Calculated properties

[r2SCAN+rVV10] monoclinic LaPS₄ [P2₁/m, monoclinic]: n(La 5d) per atom summed over filled states = 1.7, n(La 4f) per atom summed over filled states = 0.2, centroid of the occupied La 4f PDOS (E_VBM = 0) = -1.66 eV, n(P 3p) per atom summed over filled states = 2.8, n(S 3p) per atom summed over filled states = 4.6, centroid of the occupied S 3p PDOS (E_VBM = 0) = -2.46 eV